Simulation summary

## beta-gallium oxide (No. 12), Ge_{Ga}–Fe_{Ga} center, charge 0, spin 2, on the Ga site with 4 O at a mean 1.84 Å and the Ga site with 6 O at a mean 2.00 Å, about C1 symmetry, nucleus: O with 2 Ga at 1.79 to 1.90 Å and 1 Fe at 2.06 Å, 2.06 Å from the atom with the most spin
HSE06 results
PAW-sphere p spin population of the atom: 0.031 electrons

## ferroelectric orthorhombic hafnium oxide, H_{i}–Sc_{Hf} center, charge -1, spin 1/2, about C1 symmetry, nucleus: O with 1 H at 1.03 Å, 1 Sc at 2.14 Å and 2 Hf at 2.18 to 2.30 Å, 1.03 Å from the atom with the most spin
HSE06 results
remark: this charge is never the stable one; the electron may be partly the host's own
PAW-sphere p spin population of the atom: 0.071 electrons

## baddeleyite (zirconia), Cr_{Zr} center, charge -2, spin 2, about C1 symmetry, nucleus: O with 2 Zr at 1.96 to 1.97 Å, 2.66 Å from the atom with the most spin
HSE06 results
PAW-sphere p spin population of the atom: 0.009 electrons

## alpha-alumina, V_{O}–Hf_{Al} center, charge -1, spin 1, about C1 symmetry, nucleus: O with 4 Al at 1.82 to 2.07 Å, 3.05 Å from the atom with the most spin
HSE06 results
remark: the ground state is unsure
PAW-sphere p spin population of the atom: 0.033 electrons

## α-gallium nitride, Mg_{Ga}–As_{N} center, charge 0, spin 1/2, about C3v symmetry, nucleus: N with 4 Ga at 1.94 to 1.96 Å, 3.32 Å from the atom with the most spin, mean of 3 alike
HSE06 results
PAW-sphere p spin population of the atom: 0.032 electrons

## wurtzite aluminum nitride, Ge_{Al}–Ga_{Al} center, charge 0, spin 1/2, about Cs symmetry, nucleus: N with 3 Al at 1.86 to 1.90 Å and 1 Ge at 1.97 Å, 1.97 Å from the atom with the most spin, mean of 2 alike
HSE06 results
remark: this charge is never the stable one
PAW-sphere p spin population of the atom: 0.083 electrons